First-principles data

Formula & Case & Functional & Remark & Initial-state O 1s binding energy relative to the average for oxygen in the defect-free film [eV] & Initial-state O 1s core-level binding energy shift relative to the same atom in the defect-free structure [eV] \\
\hline
amorphous InGaZnO_x (In/Ga/Zn molar ratio 3/2/1) & O atom (bonded to 2 Ga and 1 Zn; 3.52 Å from the defect) at interstitial H (charge +1; as a hydroxyl; nearest metals Ga at 2.4 Å, Zn at 2.5 Å, Ga at 2.8 Å, Zn at 2.9 Å and Ga at 3.1 Å) & r2SCAN & not checked against measurements; a learned potential made the glass; without the cell's charged background, about 0.2 eV higher per unit of positive charge; with the core hole its sign may differ & 0.28 & -0.04 \\